Simulation summary

HSE06 predicts that HgCPN (P2$_1$/m) has a hole mass (harmonic mean over directions) of 0.801 m_e.
r²SCAN gives Zr$_2$Pt$_2$GaP (I-42d) a hole mass (harmonic mean over directions) of 0.556 m_e.
BEEF-vdW predicts that Ba2SeH2 (I4/mmm) (remark: doubtful) has a hole mass (harmonic mean over directions) of 2.234 m_e.
HSE06 predicts that Mg2Zn4SeS4Te (P3) has a hole mass (harmonic mean over directions) of 0.429 m_e, a shear modulus (Hill average) of 25.41 GPa, a Young's modulus (Hill average) of 66.98 GPa, an elastic constant C11 of 99.82 GPa, an elastic constant C12 of 48.64 GPa and an elastic constant C13 of 38.26 GPa.
mBJ predicts that potassium aurate (KAuO$_2$) (C2/m) has a hole mass (harmonic mean over directions) of 2.196 m_e.
GGA-PBEsol predicts that Zn$_2$TiPbO$_6$ (R3) (remark: doubtful) has a hole mass (harmonic mean over directions) of 2.301 m_e.
r²SCAN gives SnPbSi$_2$Se$_6$ (P312) (remark: doubtful: the gap is so narrow that the bands may be inverted) a hole mass (harmonic mean over directions) of 1.139 m_e.
GGA-PBEsol gives Zn$_3$CdSSe$_2$Te (P1) a hole mass (harmonic mean over directions) of 0.216 m_e, a shear modulus (Hill average) of 24.24 GPa, a Young's modulus (Hill average) of 64.07 GPa, a highest zone-centre vibration of the computed cell of 291.1 cm⁻¹, an energy of mixing from Zn4SSe2Te and Cd4SSe2Te in the I-4 structure of 6.067 meV/atom and a Poisson's ratio (Hill average) of 0.322.
LDA gives B$_7$N$_5$P$_2$ (I-4m2) (remark: doubtful) a hole mass (harmonic mean over directions) of 0.437 m_e.
GGA-PBEsol gives LuAl$_2$GaN$_4$ (Pmm2) a hole mass (harmonic mean over directions) of 1.706 m_e, a shear modulus (Hill average) of 71.23 GPa, a Young's modulus (Hill average) of 187.8 GPa, a Poisson's ratio (Hill average) of 0.318 and a longitudinal speed of sound in a polycrystal of 6.604 km/s.
r²SCAN predicts that AgCuIn$_2$S$_4$ (I-42m) has a hole mass (harmonic mean over directions) of 0.228 m_e.
LDA predicts that InAl$_3$N$_4$ (Pm) has a hole mass (harmonic mean over directions) of 0.731 m_e.
vdW-DF gives AlRhF6 (R-3) (remark: doubtful) a hole mass (harmonic mean over directions) of 6.957 m_e.
rev-vdW-DF2 predicts that LaHTeS (Pm) has a hole mass (harmonic mean over directions) of 0.631 m_e.
vdW-DF gives InNbF$_6$ (Fm-3m) a hole mass (harmonic mean over directions) of 1.059 m_e.
HLE17 gives Sr4Mg2BiAsSb2 (Pm) a hole mass (harmonic mean over directions) of 0.672 m_e.
optPBE-vdW gives Sr$_4$N$_2$HCl (R-3m) (remark: doubtful) a hole mass (harmonic mean over directions) of 2.997 m_e.
r²SCAN predicts that NaSr2AsO (P4/mmm) has a hole mass (harmonic mean over directions) of 0.228 m_e.
TM predicts that NaAg$_2$BiBr$_4$Cl$_2$ (P1) (remark: doubtful) has a hole mass (harmonic mean over directions) of 1.228 m_e.
GGA-PBEsol gives Ba$_2$Lu$_2$O$_5$ (P4/mmm) a hole mass (harmonic mean over directions) of 1.532 m_e, a shear modulus (Hill average) of 25.75 GPa, a Young's modulus (Hill average) of 71.42 GPa, an elastic constant C11 of 151.2 GPa and an elastic constant C12 of 146.9 GPa.
GGA-PBEsol gives MgAgI3 (R-3) a hole mass (harmonic mean over directions) of 0.661 m_e, a shear modulus (Hill average) of 6.47 GPa, a Young's modulus (Hill average) of 16.82 GPa, an elastic constant C11 of 44.83 GPa and an elastic constant C12 of 19.84 GPa.
AK13 predicts that In2AlP2N (Cm) (remark: doubtful) has a hole mass (harmonic mean over directions) of 0.351 m_e.
PBEsol+SOC predicts that La2AlGaO6 (R-3) (remark: doubtful) has a hole mass (harmonic mean over directions) of 1.611 m_e.
LDA gives SrLaAgSeTe$_2$ (Cmcm) a hole mass (harmonic mean over directions) of 0.485 m_e.
revTPSS predicts that Cd$_2$MgSeTe$_2$ (P3m1) has a hole mass (harmonic mean over directions) of 0.257 m_e.
MGGAC gives HfSn$_2$GeO$_8$ (Cmm2) a hole mass (harmonic mean over directions) of 1.608 m_e.
GGA-PBEsol predicts that Al5P2As2Sb (I-4m2) (remark: doubtful) has a hole mass (harmonic mean over directions) of 0.397 m_e.
HLE16 gives NiGeO$_3$ (R3c) (remark: not the ground state; doubtful) a hole mass (harmonic mean over directions) of 6.627 m_e.
GGA-PBEsol predicts that MgZn4S3Se2 (R3m) has a hole mass (harmonic mean over directions) of 0.378 m_e, a shear modulus (Hill average) of 27.10 GPa, a Young's modulus (Hill average) of 71.69 GPa, an elastic constant C11 of 106.8 GPa and an elastic constant C12 of 51.16 GPa.
r²SCAN predicts that Ba$_2$Y$_2$O$_5$ (Ima2) (remark: doubtful) has a hole mass (harmonic mean over directions) of 0.921 m_e.
r2SCAN+rVV10 predicts that Ga$_5$AlSb$_5$As (P3m1) (remark: doubtful: the gap is so narrow that the bands may be inverted) has a hole mass (harmonic mean over directions) of 0.109 m_e.
TPSS predicts that AuGaSe$_2$ (P4$_2$/m) has a hole mass (harmonic mean over directions) of 1.542 m_e.